Simulation summary

crystal & space group & system & method & average outward breathing displacement of the defect's nearest neighbours [Å] & largest host-atom relaxation distance [Å] \\
\hline
NbW3S2Se6 & P3m1 & neutral vacancy on the selenium sublattice (V_Se) (site 5 of 6), 36-site supercell & r2SCAN+D3(BJ) & -0.051 & 0.052 \\
layered Li2MnO3 & C2/m & neutral O vacancy (site 2 of 2), 36-atom cell & DFT (PBEsol) & 0.106 & 0.192 \\
MgZnSe2 & R3m & neutral Se vacancy (next to 3 Mg and 1 Zn), 28-atom cell & DFT (PBEsol) & -0.374 & 0.597 \\
ZrWCB & R3m & neutral W-on-Zr antisite, 28-atom cell & DFT (PBE) & -0.066 & 0.087 \\
Ge2Si5C & Pmm2 & neutral vacancy on the silicon sublattice (V_Si) (site 2 of 3), 32-site supercell & DFT (PBEsol) & -0.299 & 0.550 \\
L12 MnNi3 & Pm-3m & neutral Ni vacancy, 32-atom cell & DFT (PBE) & -0.020 & 0.071 \\
V6PtSi & Pm-3 & neutral V-on-Si antisite, 32-atom cell & DFT (PBE) & 0.016 & 0.021 \\
intermetallic Hf2AgCd & P4mm & neutral antisite silver on the hafnium sublattice (Ag_Hf) (next to 4 Ag and 8 Hf), -1.5% biaxial strain in the (001) plane, 32-atom supercell & DFT (PBE) & -0.020 & 0.053 \\
KCd4P3 & R-3m & neutral P vacancy (4-fold site), under -3% of biaxial strain in the (0001) plane, 32-atom cell & DFT (PBEsol) & -0.110 & 0.238 \\
Pt3Pd3GeSi2 & P31m & neutral Si-on-Pd antisite, 27-atom cell & DFT (PBE) & -0.038 & 1.216 \\
intermetallic YNbMo4 & F-43m & neutral antisite niobium on the yttrium sublattice (Nb_Y), 24-site supercell & DFT (PBEsol) & -0.029 & 0.032 \\
ZrTiS4 & P-3m1 & neutral Zr vacancy, 24-atom cell & PBE+D3(BJ) & -0.043 & 0.046 \\